Computed values

According to PBEsol, the (11-20) surface of K4ZnP2 (R-3m) (11.2 Å film) has a γ_surf of 0.31 J m⁻².

According to PBE+D3(BJ), a 2D sheet of h-gallium monotelluride (2 layers) has a cleaving energy of 0.31 J m⁻².